{"compound": "B at the Σ3 (111)[1-10] symmetric tilt grain boundary in fcc Cu", "system": "one solute atom per 0.66 nm²", "method": "r2SCAN", "remark": "only its sign was checked against measurements", "Rice-Wang change in the work of separation per solute atom (negative if embrittling) (solute left where the cleavage finds it) [eV]": -0.37, "change in the work of separation per area (solute left where the cleavage finds it) [J/m²]": -0.09}
{"compound": "ZB Al0.75Sc0.25N containing 4.17% lutetium (cation basis)", "system": "zero pressure, one Al34Sc12Lu2N48 SQS", "method": "r2SCAN+rVV10", "mean Bader charge of Al [e]": 2.48, "mean Bader charge of Sc [e]": 1.86, "mean Bader charge of Lu [e]": 1.90, "mean Bader charge of N [e]": -2.30}
{"compound": "Si2N2O", "space_group": "Cmc21", "system": "Cu on Si's site, charge -1, spin 1, about C1 symmetry, nucleus: N with 2 Si at 1.67 Å and 1 Cu at 1.87 Å, 1.87 Å from the atom with the most spin", "method": "DD-PBE0 on HSE06 geometries", "isotropic ¹⁴N hyperfine coupling a [MHz]": 9.02, "axial ¹⁴N hyperfine coupling b (A∥ = a + 2b) [MHz]": 4.46, "quadrupole coupling eQVzz/h of ¹⁴N [MHz]": -1.74, "net spin on the atom (in its Voronoi cell) [electrons]": 0.175}
{"compound": "AlH2F(ads) → AlHF(ads) + H(ads) on RhAl(110) with mixed Al/Rh termination", "method": "harmonic transition-state theory on r2SCAN+rVV10//rev-vdW-DF2", "remark": "the same calculation in rev-vdW-DF2 missed its lab check on barriers", "log10 of the forward rate constant in s⁻¹ (200 °C)": 12.8, "log10 of the forward rate constant in s⁻¹ (300 °C)": 12.9, "log10 of the forward rate constant in s⁻¹ (400 °C)": 12.9, "log10 of the reaction probability per collision from the gas (300 °C)": 0.0}